Computed values

compound; space group; theory; absorption of a small sphere in water (400 to 700 nm) [μm²/μm³]; absorption of a small sphere in water (700 to 1350 nm) [μm²/μm³]
TiW4Cr; C2/m; r2SCAN; 11; 3.9